glassy GeSe, reaction Ge-Ge + H2S → Ge-SH + H-Ge of one molecule with one Ge-Ge bond, at one 2.5 Å bond picked for a low product and as typical, with the attacked Ge bonded to 3 Se and 1 Ge, and the leaving Ge to 4 Ge at angles of 82°, 107° and 112° to the bond, with the molecule beside it, before it reacts by r2SCAN+rVV10 (remark: a learned potential made the glass) → distance between the attacked and leaving Ge atoms 2.47 Å, Ge–S_mol distance at the attacked Ge 3.24 Å, distance of the transferred hydrogen atom from the molecule's sulfur atom 1.35 Å, interatomic distance between the departing Ge and the migrating H 4.45 Å